Calculated properties

## TiAlCr2N4 (Pmm2), at 4.5 GPa
HSE06 results
calculated E_gap: 0.0 eV

## Ga2La (P6/mmm, no. 191)
PET-MAD-S 1.6 (machine-learned potential) results
lowest zone-center optical phonon frequency (negative if imaginary): -68.70 1/cm

## SnNS3 (R-3)
r2SCAN+rVV10 results
heat of formation: 0.2 eV per atom

## Al4Ru6SiGe (C2/m, no. 12), ε_[100] = +1%, uniaxial
PBEsol results
reflectance at 589 nm: 32.71 %
optical constant n at 589 nm: 2.795
absorption index k at 589 nm: 1.488
optical constant n at 193 nm: 2.831
absorption index k at 193 nm: 1.593

## Y2W (I4/mmm)
r2SCAN+SOC results
calculated E_gap: 0.0 eV

## In3Au4Y2 (P-3m1, no. 164)
HSE06 results
calculated E_gap: 0.0 eV

## NbInF5 (Imma, no. 74)
SCAN+rVV10 results
remark: doubtful: it includes the strain energy of another functional's geometry
heat of formation: -2.8 eV per atom

## ScCaNaF6 (P3, no. 143)
PBEsol results
remark: doubtful
hole effective mass (harmonic mean over directions): 4.734 m0